{"formula": "amorphous indium-zinc oxide (5:1 In:Zn)", "case": "O atom (neighbours In at 2.08 Å (which has 6 O), In at 2.17 Å (6 O), In at 2.28 Å (5 O), In at 2.29 Å (6 O)), quenched structure 7, no defects", "xc": "DFT (r2SCAN)", "remark": "not checked against measurements; a learned potential made the glass", "initial-state contribution to the O 1s binding energy shift from the average over O atoms in the defect-free film [eV]": 0.18}
{"formula": "amorphous indium-zinc oxide (2:1 In:Zn)", "case": "O atom (bonded to 4 In; 3.02 Å from the defect) at an O vacancy (charge +2; the missing O was bonded to 3 In and 1 Zn; nearest metals In at 2.3 Å, In at 2.3 Å, In at 2.6 Å, Zn at 2.7 Å and In at 3.3 Å)", "xc": "DFT (r2SCAN)", "remark": "not checked against measurements; a learned potential made the glass; includes a lasting rearrangement of the glass; without the cell's charged background, about 0.2 eV higher per unit of positive charge; with the core hole its sign may differ", "initial-state contribution to the O 1s binding energy shift from the average over O atoms in the defect-free film [eV]": -0.02, "initial-state O 1s core-level binding energy shift relative to the same atom in the defect-free structure [eV]": 0.20}
{"formula": "amorphous InGaZnO_x (In/Ga/Zn molar ratio 1/2/1)", "case": "O atom (bonded to 2 Ga and 1 Zn; to 1 In, 2 Ga and 1 Zn without the defect; 2.84 Å from the defect) at interstitial H (charge +1; as a hydroxyl; nearest metals Ga at 2.5 Å, Zn at 2.5 Å, Zn at 2.6 Å, In at 2.8 Å and Ga at 3.0 Å)", "xc": "DFT (r2SCAN)", "remark": "not checked against measurements; a learned potential made the glass; without the cell's charged background, about 0.2 eV higher per unit of positive charge; with the core hole its sign may differ", "initial-state contribution to the O 1s binding energy shift from the average over O atoms in the defect-free film [eV]": 0.41, "initial-state O 1s core-level binding energy shift relative to the same atom in the defect-free structure [eV]": -0.39}
{"formula": "amorphous gallium-zinc oxide (5:1 Ga:Zn)", "case": "O atom (bonded to 3 Ga; 3.30 Å from the defect) at interstitial H (charge +1; as a hydroxyl; nearest metals Ga at 2.5 Å, Ga at 2.6 Å, Ga at 3.1 Å, Ga at 3.4 Å and Ga at 3.5 Å)", "xc": "DFT (r2SCAN)", "remark": "not checked against measurements; a learned potential made the glass; without the cell's charged background, about 0.2 eV higher per unit of positive charge; with the core hole its sign may differ", "initial-state contribution to the O 1s binding energy shift from the average over O atoms in the defect-free film [eV]": 0.49, "initial-state O 1s core-level binding energy shift relative to the same atom in the defect-free structure [eV]": 0.16}
{"formula": "amorphous InGaZnO_x (In/Ga/Zn molar ratio 2/1/1)", "case": "O atom (bonded to 1 In, 1 Ga and 1 Zn; 2.83 Å from the defect) at an O vacancy holding one H (charge -1; as H on metal; the missing O was bonded to 1 In, 1 Ga and 1 Zn; nearest metals Zn at 1.5 Å, Ga at 1.8 Å, In at 2.0 Å, Ga at 2.7 Å and Zn at 3.5 Å)", "xc": "DFT (r2SCAN)", "remark": "not checked against measurements; a learned potential made the glass; the structure isn't a minimum in HSE06; it may ionize in a larger cell; metals trap two of the electrons, and in HSE06 such forms are almost never as stable as charge +1; without the cell's charged background, about 0.2 eV higher per unit of positive charge; with the core hole its sign may differ", "initial-state contribution to the O 1s binding energy shift from the average over O atoms in the defect-free film [eV]": -0.16, "initial-state O 1s core-level binding energy shift relative to the same atom in the defect-free structure [eV]": 0.06}
{"formula": "amorphous InGaZnO_x (In/Ga/Zn molar ratio 3/1/1)", "case": "O atom (bonded to 1 In and 2 Ga; 2.46 Å from the defect) at interstitial H (charge -1; as H on metal; nearest metals In at 1.7 Å, Ga at 2.4 Å, Ga at 2.9 Å, In at 2.9 Å and In at 3.2 Å)", "xc": "DFT (r2SCAN)", "remark": "not checked against measurements; a learned potential made the glass; usually not the lowest form at this charge; without the cell's charged background, about 0.2 eV higher per unit of positive charge; with the core hole its sign may differ", "initial-state contribution to the O 1s binding energy shift from the average over O atoms in the defect-free film [eV]": 0.34, "initial-state O 1s core-level binding energy shift relative to the same atom in the defect-free structure [eV]": 0.32}
{"formula": "amorphous InGaZnO_x (In/Ga/Zn molar ratio 1/4/1)", "case": "O atom (bonded to 2 In, 1 Ga and 1 Zn; 3.47 Å from the defect) at an O vacancy holding one H (charge -1; as H on metal; the missing O was bonded to 2 Ga; nearest metals Ga at 1.9 Å, Ga at 2.3 Å, Zn at 2.6 Å, Ga at 2.9 Å and Zn at 3.0 Å)", "xc": "DFT (r2SCAN)", "remark": "not checked against measurements; a learned potential made the glass; metals trap two of the electrons, and in HSE06 such forms are almost never as stable as charge +1; without the cell's charged background, about 0.2 eV higher per unit of positive charge; with the core hole its sign may differ", "initial-state contribution to the O 1s binding energy shift from the average over O atoms in the defect-free film [eV]": -0.36, "initial-state O 1s core-level binding energy shift relative to the same atom in the defect-free structure [eV]": 0.02}
{"formula": "amorphous Ga-Zn oxide (Ga:Zn = 2:1)", "case": "O atom (bonded to 1 Ga and 2 Zn; 3.10 Å from the defect) at interstitial H (charge -1; as H on metal; nearest metals Ga at 1.6 Å, Zn at 2.1 Å, Zn at 2.8 Å, Ga at 2.9 Å and Zn at 3.5 Å)", "xc": "DFT (r2SCAN)", "remark": "not checked against measurements; a learned potential made the glass; usually not the lowest form at this charge; includes a lasting rearrangement of the glass; without the cell's charged background, about 0.2 eV higher per unit of positive charge; with the core hole its sign may differ", "initial-state contribution to the O 1s binding energy shift from the average over O atoms in the defect-free film [eV]": -0.49, "initial-state O 1s core-level binding energy shift relative to the same atom in the defect-free structure [eV]": -0.07}
{"formula": "amorphous InGaZnO_x (In/Ga/Zn molar ratio 1/3/6)", "case": "O atom (bonded to 1 Ga and 3 Zn; 2.57 Å from the defect) at an O vacancy (charge 0; the missing O was bonded to 1 In, 1 Ga and 2 Zn; nearest metals Zn at 1.6 Å, Zn at 1.7 Å, In at 2.2 Å, Ga at 2.4 Å and Zn at 2.8 Å)", "xc": "DFT (r2SCAN)", "remark": "not checked against measurements; a learned potential made the glass; with the core hole its sign may differ", "initial-state contribution to the O 1s binding energy shift from the average over O atoms in the defect-free film [eV]": 0.32, "initial-state O 1s core-level binding energy shift relative to the same atom in the defect-free structure [eV]": 0.43}
{"formula": "amorphous InGaZnO_x (In/Ga/Zn molar ratio 2/3/1)", "case": "O atom (bonded to 1 In, 1 Ga and 1 Zn; 3.02 Å from the defect) at an O vacancy (charge +2; the missing O was bonded to 2 In, 1 Ga and 1 Zn; nearest metals In at 2.3 Å, Zn at 2.3 Å, In at 2.9 Å, Ga at 2.9 Å and Ga at 3.4 Å)", "xc": "DFT (r2SCAN)", "remark": "not checked against measurements; a learned potential made the glass; without the cell's charged background, about 0.2 eV higher per unit of positive charge; with the core hole its sign may differ", "initial-state contribution to the O 1s binding energy shift from the average over O atoms in the defect-free film [eV]": -0.92, "initial-state O 1s core-level binding energy shift relative to the same atom in the defect-free structure [eV]": 0.08}
{"formula": "amorphous indium-zinc oxide (1:3 In:Zn)", "case": "O atom (bonded to 4 Zn; 3.11 Å from the defect) at interstitial H (charge +1; as a hydroxyl; nearest metals Zn at 2.2 Å, Zn at 2.5 Å, In at 2.7 Å, In at 2.8 Å and Zn at 2.8 Å)", "xc": "DFT (r2SCAN)", "remark": "not checked against measurements; a learned potential made the glass; without the cell's charged background, about 0.2 eV higher per unit of positive charge; with the core hole its sign may differ", "initial-state contribution to the O 1s binding energy shift from the average over O atoms in the defect-free film [eV]": -0.02, "initial-state O 1s core-level binding energy shift relative to the same atom in the defect-free structure [eV]": -0.02}
{"formula": "non-crystalline InGaZnO4 formed by cooling at 3 kelvin per picosecond", "case": "O atom (bonded to 3 In; 2.83 Å from the defect) at interstitial H (charge +1; as a hydroxyl; nearest metals Ga at 2.5 Å, In at 2.7 Å, Ga at 2.9 Å, In at 3.1 Å and Zn at 3.1 Å)", "xc": "DFT (r2SCAN)", "remark": "not checked against measurements; a learned potential made the glass; without the cell's charged background, about 0.2 eV higher per unit of positive charge; with the core hole its sign may differ", "initial-state contribution to the O 1s binding energy shift from the average over O atoms in the defect-free film [eV]": -0.48, "initial-state O 1s core-level binding energy shift relative to the same atom in the defect-free structure [eV]": 0.07}
{"formula": "amorphous InGaZnO_x (In/Ga/Zn molar ratio 5/1/6)", "case": "O atom (bonded to 2 In and 2 Ga; 3.95 Å from the defect) at an O vacancy (charge 0; the missing O was bonded to 2 In and 2 Zn; nearest metals In at 1.7 Å, Zn at 1.7 Å, In at 2.4 Å, Zn at 2.7 Å and Zn at 3.1 Å)", "xc": "DFT (r2SCAN)", "remark": "not checked against measurements; a learned potential made the glass; with the core hole its sign may differ", "initial-state contribution to the O 1s binding energy shift from the average over O atoms in the defect-free film [eV]": 0.76, "initial-state O 1s core-level binding energy shift relative to the same atom in the defect-free structure [eV]": -0.17}
{"formula": "amorphous gallium-zinc oxide (1:1 Ga:Zn)", "case": "O atom (neighbours Ga at 1.84 Å (which has 3 O), Ga at 1.90 Å (4 O), Zn at 1.96 Å (4 O); 2.84 Å from the defect) at an O vacancy holding one H (charge +1; as H on metal; the missing O was bonded to 1 Ga and 3 Zn; nearest metals Ga at 1.9 Å, Zn at 2.1 Å, Zn at 2.7 Å, Ga at 2.8 Å and Zn at 3.1 Å)", "xc": "DFT (r2SCAN)", "remark": "not checked against measurements; a learned potential made the glass; without the cell's charged background, about 0.2 eV higher per unit of positive charge; with the core hole its sign may differ", "initial-state contribution to the O 1s binding energy shift from the average over O atoms in the defect-free film [eV]": 0.23, "initial-state O 1s core-level binding energy shift relative to the same atom in the defect-free structure [eV]": 0.43}
{"formula": "amorphous indium-gallium oxide (1:2 In:Ga)", "case": "O atom (bonded to 2 In and 1 Ga; 3.38 Å from the defect) at interstitial H (charge +1; as a hydroxyl; nearest metals Ga at 2.5 Å, In at 2.6 Å, Ga at 2.6 Å, In at 2.7 Å and In at 2.9 Å)", "xc": "DFT (r2SCAN)", "remark": "not checked against measurements; a learned potential made the glass; without the cell's charged background, about 0.2 eV higher per unit of positive charge; with the core hole its sign may differ", "initial-state contribution to the O 1s binding energy shift from the average over O atoms in the defect-free film [eV]": 0.34, "initial-state O 1s core-level binding energy shift relative to the same atom in the defect-free structure [eV]": 0.07}
{"formula": "amorphous In-Zn oxide (In:Zn = 1:5)", "case": "O atom (bonded to 1 In and 2 Zn; 1.55 Å from the defect) at interstitial H (charge -1; as a hydroxyl; nearest metals Zn at 2.4 Å, Zn at 2.6 Å, Zn at 2.7 Å, Zn at 2.9 Å and Zn at 3.0 Å)", "xc": "DFT (r2SCAN)", "remark": "not checked against measurements; a learned potential made the glass; it may ionize in a larger cell; metals trap two of the electrons, and in HSE06 such forms are almost never as stable as charge +1; without the cell's charged background, about 0.2 eV higher per unit of positive charge; with the core hole its sign may differ", "initial-state contribution to the O 1s binding energy shift from the average over O atoms in the defect-free film [eV]": -0.85, "initial-state O 1s core-level binding energy shift relative to the same atom in the defect-free structure [eV]": -0.40}